{"compound": "B2 VRu", "space_group": "Pm-3m", "method": "r2SCAN-L", "density of states within about 0.4 eV of the Fermi energy [states/eV per atom]": 1.705}
{"compound": "YCu₂Sb₂S₂O₄", "space_group": "I4/mmm", "system": "point defect V(Sb)×, vs. pure elements, 44 atoms/cell", "method": "rVV10", "formation enthalpy [eV]": 3.03}
{"compound": "Ag₂Al₃", "space_group": "R3̄m", "method": "r2SCAN+D4", "density of states within about 0.2 eV of the Fermi energy [states/eV per atom]": 0.311}
{"compound": "Ba₂SrLu₄O₉", "space_group": "R3", "method": "HSE06", "mean atomic volume [Å³/atom]": 16.0}
{"compound": "Li₃As (0001) surface", "space_group": "P6₃/mmc", "system": "film thickness 7.8 Å", "method": "PBEsol+D3(BJ)", "EA [eV]": 1.41}
{"compound": "MgMnC₂O₆", "space_group": "R3̄", "method": "PBEsol+DMFT", "largest screened d-shell local moment in the paramagnetic phase [μB]": 4.867, "maximum equal-time d-shell moment [μB]": 4.880}
{"compound": "PdAuIn", "space_group": "R-3m", "method": "HSEsol+SOC", "computed electronic band gap [eV]": 0.00}
{"compound": "Pd3Cu", "space_group": "P63/mmc", "system": "(0001) surface, 6.7 Å film", "method": "HSE06", "remark": "doubtful: it includes the strain energy of another functional's geometry", "γ_surf [J/m²]": 1.25}
{"compound": "chalcopyrite CuGaTe₂", "space_group": "I4̄2d", "system": "point defect Se(Cu), 1-in-16 replacement", "method": "HSE06", "computed energy of the lowest unoccupied state relative to the highest occupied state [eV]": 0.688, "total magnetization of the cell [μB]": 1, "largest on-site spin moment [μB]": 0.280}
{"compound": "Ta₅Cr", "space_group": "C2/m", "method": "MACE-MPA-0 (machine-learned potential)", "bulk modulus [GPa]": 221}
{"compound": "SmCuSb₂ (100) surface", "space_group": "P4/nmm", "system": "film thickness 4.3 Å", "method": "PBEsol", "density of states within about 0.2 eV of the Fermi energy [states/eV per atom]": 2.690, "spin polarisation of the electronic states near the Fermi level [%]": 89.34, "largest on-site spin moment [μB]": 5.513}
{"compound": "HfNbSn₂S₈", "system": "point defect V(Sn)× (site 2 of 2) in a sheet, vs. pure elements, 36 atoms/cell", "method": "r2SCAN+D3(BJ)-ATM", "formation enthalpy [eV]": 3.64}
{"compound": "WAlO₄", "space_group": "C2/m", "system": "point defect Pb(Al), 1-in-6 replacement", "method": "HSE06", "a-axis length [Å]": 9.242, "unit cell dimension b [Å]": 5.922, "unit cell dimension c [Å]": 4.607, "mean dopant–neighbour distance over the 6 closest atoms [Å]": 2.311, "per-atom volume change ΔV/V0 [%]": 6.641}
{"compound": "Ti₂Pt₃Zn₂ (0001) surface", "space_group": "R3̄m", "system": "film thickness 6.6 Å", "method": "r²SCAN", "work function φ [eV]": 4.51}
{"compound": "Ti₂VMo₅N₄", "space_group": "Pmm2", "method": "LDA", "density of states within about 0.4 eV of the Fermi energy [states/eV per atom]": 0.571}
{"compound": "Ga₂Al₂BP₅", "space_group": "Cm", "method": "SCAN", "orientationally averaged effective hole mass (harmonic average) [m_0]": 0.290, "median of the optical transition energies [eV]": 5.123}